DFT results

When AgZnGaS3 (Cm) (at 600 kelvin) is calculated with r2SCAN, the frequency below which heat is carried in 100 nm grains (50%) is 49 cm-1 and the frequency below which heat is carried in 100 nm grains (90%) is 134 cm-1.

We ran r2SCAN on KSmF4 (Pnma) (at 600 kelvin) and found that its frequency below which heat is carried in 100 nm grains (50%) is 60 cm-1 and its frequency below which heat is carried in 100 nm grains (90%) is 157 cm-1.

We ran r2SCAN on InAl2P3 (Cc) (at 600 kelvin) and found that its frequency below which heat is carried in 100 nm grains (50%) is 72 cm-1 and its frequency below which heat is carried in 100 nm grains (90%) is 208 cm-1.

We ran r2SCAN on Ba3LaInO6 (R-3c) (at 600 K) and found that its frequency below which heat is carried in 100 nm grains (50%) is 58 cm-1 and its frequency below which heat is carried in 100 nm grains (90%) is 218 cm-1.

When barium aluminum niobate (Fm-3m) (at 300 kelvin) is calculated with r2SCAN, the frequency below which heat is carried in 100 nm grains (50%) is 101 cm-1 and the frequency below which heat is carried in 100 nm grains (90%) is 339 cm-1.

We ran r2SCAN on AuCrSnSe3 (Cmcm) (at 300 kelvin) and found that its frequency below which heat is carried in 100 nm grains (50%) is 42 cm-1 and its frequency below which heat is carried in 100 nm grains (90%) is 125 cm-1.

When ZnNiGeO4 (P4122) (at 600 kelvin) is calculated with r2SCAN+U, the frequency below which heat is carried in 100 nm grains (50%) is 84 cm-1 and the frequency below which heat is carried in 100 nm grains (90%) is 203 cm-1.

We ran r2SCAN+U on BiNi2InO6 (R3) (at 600 kelvin) and found that its frequency below which heat is carried in 100 nm grains (50%) is 73 cm-1 and its frequency below which heat is carried in 100 nm grains (90%) is 154 cm-1.

When Ba2LuInSe5 (Cmc21) (at 600 K) is calculated with r2SCAN+rVV10, the frequency below which heat is carried in 100 nm grains (50%) is 40 cm-1 and the frequency below which heat is carried in 100 nm grains (90%) is 96 cm-1.

We ran r2SCAN on SrZnAs2O7 (P21/c) (at 600 kelvin) and found that its frequency below which heat is carried in 100 nm grains (50%) is 50 cm-1 and its frequency below which heat is carried in 100 nm grains (90%) is 154 cm-1.

We ran r2SCAN on NiFeSe4 (P21/c) (at 600 K) and found that its frequency below which heat is carried in 100 nm grains (50%) is 98 cm-1 and its frequency below which heat is carried in 100 nm grains (90%) is 165 cm-1.

When stillwellite-type PrGeBO5 (P31) (at 300 kelvin) is calculated with r2SCAN, the frequency below which heat is carried in 100 nm grains (50%) is 70 cm-1 and the frequency below which heat is carried in 100 nm grains (90%) is 433 cm-1.

We ran r2SCAN+rVV10 on digallium trisulfide (I41md) (at 600 kelvin) and found that its frequency below which heat is carried in 100 nm grains (50%) is 45 cm-1 and its frequency below which heat is carried in 100 nm grains (90%) is 176 cm-1.

We ran r2SCAN on magnesium thioaluminate (Fd-3m) (at 300 kelvin) and found that its frequency below which heat is carried in 100 nm grains (50%) is 98 cm-1 and its frequency below which heat is carried in 100 nm grains (90%) is 266 cm-1.

When Cu2GaAlS4 (I-42m) (at 600 kelvin) is calculated with r2SCAN, the frequency below which heat is carried in 100 nm grains (50%) is 52 cm-1 and the frequency below which heat is carried in 100 nm grains (90%) is 123 cm-1.

We ran r2SCAN on Cu6ZrWS8 (F-43m) (at 300 kelvin) and found that its frequency below which heat is carried in 100 nm grains (50%) is 46 cm-1 and its frequency below which heat is carried in 100 nm grains (90%) is 68 cm-1.

We ran r2SCAN on Sr2PN3 (Cmce) (at 600 kelvin) and found that its frequency below which heat is carried in 100 nm grains (50%) is 78 cm-1 and its frequency below which heat is carried in 100 nm grains (90%) is 476 cm-1.

When MgMnTi2O6 (R3) (at 600 kelvin) is calculated with r2SCAN+U, the frequency below which heat is carried in 100 nm grains (50%) is 95 cm-1 and the frequency below which heat is carried in 100 nm grains (90%) is 308 cm-1.

When CaBi2RuO8 (P2/m) (at 300 kelvin) is calculated with r2SCAN, the frequency below which heat is carried in 100 nm grains (50%) is 70 cm-1 and the frequency below which heat is carried in 100 nm grains (90%) is 210 cm-1.

We ran r2SCAN+rVV10 on BaCaMgP2 (Cmc21) (at 600 kelvin) and found that its frequency below which heat is carried in 100 nm grains (50%) is 58 cm-1 and its frequency below which heat is carried in 100 nm grains (90%) is 220 cm-1.

When LaMgB3O7 (Cmme) (at 600 kelvin) is calculated with r2SCAN, the frequency below which heat is carried in 100 nm grains (50%) is 218 cm-1 and the frequency below which heat is carried in 100 nm grains (90%) is 698 cm-1.

When Cu6MnTaSe8 (F-43m) (at 300 kelvin) is calculated with r2SCAN, the frequency below which heat is carried in 100 nm grains (50%) is 37 cm-1 and the frequency below which heat is carried in 100 nm grains (90%) is 61 cm-1.

We ran r2SCAN+rVV10 on CrNbSe4S (P21/m) (at 600 K) and found that its frequency below which heat is carried in 100 nm grains (50%) is 61 cm-1 and its frequency below which heat is carried in 100 nm grains (90%) is 127 cm-1.

We ran r2SCAN+U on CaNi3(P2O7)2 (P21/c) (at 600 kelvin) and found that its frequency below which heat is carried in 100 nm grains (50%) is 74 cm-1 and its frequency below which heat is carried in 100 nm grains (90%) is 222 cm-1.